Computed values

[r²SCAN] VO2F [Cc, No. 9]: largest shear thickness coupling k2 = 41.4 %, largest clamped film e31f = 2.36 C/m², largest harvesting figure = 22.7 GPa